compound	space group	case	functional	result
ordered Ga₀.₅Al₀.₅BN₂	R3m, no. 160	-	r2SCAN	hole conductivity effective mass (directional harmonic mean) 0.637 m0
CoCu₁₀Pt	C2/m, no. 12	at a pressure of 3 GPa	HSE06	mean atomic volume 12.1 Å^3/atom